First-principles data

Q: What does HSE06 on r2SCAN geometries give for an O atom (bonded to 1 In and 3 Zn; 2.55 Å from the defect) at interstitial H (charge -1; as H on metal; nearest metals Zn at 1.7 Å, Zn at 1.7 Å, Zn at 1.8 Å, Zn at 2.8 Å and In at 3.2 Å) in amorphous In-Zn oxide (In:Zn = 1:2) (remark: such values missed their lab check; a learned potential made the glass; it may ionize in a larger cell; usually not the lowest form at this charge)?
A: The NQCC C_Q for ¹⁷O is 1.42 MHz.

Task: estimate the HSE06 ΔSCF on r2SCAN geometries result for Bi on Al's site in alpha-Al2O3 [R-3c] (charge -2, atom: Al with 6 O at 1.89 to 2.18 Å, 2.8 Å from the defect) (remark: such values missed their lab check, which had only other elements; less sure, as charge may have moved towards the hole).
Answer: Al 2p core-level shift relative to the perfect crystal -0.95 eV

Task: estimate the rev-vdW-DF2 result for Al(N(CH₃)₂)Cl₂* → AlCl₂* + N(CH₃)₂* over the Al/Ir-terminated IrAl (110) surface (remark: this method missed its lab check).
Answer: reaction barrier measured from the adsorbed reactant 0.89 eV and transition-state energy referenced to the vapor-phase reactant -1.67 eV

Task: estimate the transition-state theory on optB88-vdW//r2SCAN+rVV10 result for the reaction C4H10O3P* + H2 → BuPO3H2 + H* at a full inhibitor layer of butylphosphonic acid (bound by BuPO3H2 + OH* → PC4H10O3* + H2O; 4.5 per nm²) on hydroxylated m-ZrO₂(1̄11) slab carrying 4.5 bridging OH per nm² (cell footprint 1.33 nm², gas pressure set to 10 Pa) (remark: r2SCAN+rVV10 missed its lab check on layers' densities and losses; an unconfirmed saddle; the reference surface relaxed to a lower form; the saddle may be that of another motion; with estimated vibrations).
Answer: Arrhenius E_a of the reaction from the adsorbed state at 250 °C 2.77 eV, log10 of the forward rate constant from the adsorbed state (s⁻¹) at 250 °C -16.0 and log10 of the fraction of impinging molecules that react at 250 °C -29.2

Q: What does r2SCAN+rVV10 give for a surface N atom (bonded to 2 H and Si; level with the surface's top heavy atom; one of 2 alike) of amorphous Si2N2O with 1.7 NH2, 3.4 OH and 3.4 NH per nm² (remark: one small patch, and a learned potential made the glass; the surface is metastable, as it has a lower form)?
A: The r(N-H) is 1.01 Å and the r(N-Si) is 1.71 Å.

Task: estimate the r2SCAN+rVV10 result for isolated Re atom on a suspended pristine 1T-PtSe₂ monolayer (remark: this method missed its lab check; may not be converged).
Answer: relative energy of the pass-through transition state (zero: Re atom in its bulk) 4.65 eV

Q: What does ωB97M-V//ωB97X-D3(BJ) give for Ge(O)H₂ → GeH₂ + O (gas phase) (remark: not checked against measurements)?
A: The bond dissociation energy at 0 K is 4.40 eV.

Q: What does PBEsol on rescaled r2SCAN geometries give for a free-standing 1.01 nm diameter [100] nanowire of Mo [Im3̄m] (16 atoms/cell) (remark: not checked against measurements)?
A: The excess energy with respect to bulk at 0 K is 1.273 eV atom⁻¹ and the excess energy normalized by the nominal surface area at 0 K is 3.32 J m⁻².

Task: estimate the RPBE//rev-vdW-DF2 result for Si₂Cl₆(a) → 2 SiCl₃(a) over the Co/Si-terminated CoSi(100) facet (remark: the reactant is unbound in this method, so this means little).
Answer: reaction barrier measured from the adsorbed reactant 0.46 eV

Task: estimate the r2SCAN+rVV10//rev-vdW-DF2 result for an O₂ adsorbate on γ-phase TiAl(110) with Al termination (remark: the same calculation in rev-vdW-DF2 missed its lab check; a stray imaginary mode, so a lower structure may lie near; some starts fell apart, so it may be short-lived; the slab's lower magnetic state isn't used).
Answer: binding energy to the surface (negative if bound) -1.72 eV and ΔE_form (ref. H₂O(g) and H₂(g)) 3.25 eV

Q: What does optB88-vdW//rev-vdW-DF2 give for the surface reaction AlH(CH₃)₂Cl* + Rh(PF₃)₂* ⟶ Al(CH₃)₂Cl* + RhH(PF₃)₂* on the Al/Rh-terminated RhAl(110) slab (remark: this method puts whole depositions too far uphill; a bond is so stretched that an adsorbate may be little more than its pieces)?
A: The reaction energy E_rxn, non-interacting separate adsorbates is 0.24 eV.

Task: estimate the rev-vdW-DF2 result for the elementary step RuH₂(PF₃)₄* → RuH₂(PF₃)₃* + PF₃* on the Ru/Si-terminated (110) surface of RuSi in the CsCl structure type (remark: this method puts whole depositions too far uphill).
Answer: reaction energy E_rxn, non-interacting separate adsorbates -2.18 eV

Task: estimate the B2GP-PLYP-D3(BJ)//ωB97X-D3(BJ) result for the gas-phase dissociative electron attachment e⁻ + GeMe(OH)3 → Ge(OH)3 + CH3⁻ (remark: not checked against measurements).
Answer: thermochemical threshold at 0 K 3.50 eV

Task: estimate the HSE06 + transition-state theory with r2SCAN prefactors result for hydrogen interstitial (H_i) in a-In-Ga-Zn-O with In:Ga:Zn = 1:1:2 (mean value over the sites) (remark: a learned potential made the glass; not checked against measurements).
Answer: base-10 logarithm of the transition-state-theory rate (per second) of the lowest-barrier proton migration step to another O, q = +1, 100 °C 4.4, base-10 logarithm of the transition-state-theory rate (per second) of the lowest-barrier proton migration step to another O, q = +1, 250 °C 6.9 and base-10 logarithm of the transition-state-theory rate (per second) of the lowest-barrier proton migration step to another O, q = +1, 400 °C 8.1

Task: estimate the rev-vdW-DF2 result for Ti(N(CH3)2)Cp adsorbed on N/Ti-terminated TiN(100) (remark: this method missed its lab check).
Answer: E_form using solid Ti and CH₄, NH₃ and H₂ gases as references 4.90 eV

Q: What does scalar-relativistic r2SCAN give for the Cd + Os system (two neutral atoms in free space) (lowest-lying state found, rV(r)/(Z_1Z_2) in atomic units) (remark: not checked against measurements)?
A: The screening function χ at an internuclear separation of 0.9 Å is 0.00752 and the screening function χ at an internuclear separation of 1 Å is 0.00520.